Computed values

When rhombohedral ordered Ba₀.₅Ca₀.₅Te [R3m] (in the unit cell of BaSrTe₂) is calculated with DFT-PBEsol, the static dielectric constant is 14. We ran DFT-r2SCAN on KNaSnF6 [P312] (on the lattice of KNaTiF6) and found that its static dielectric constant is 5.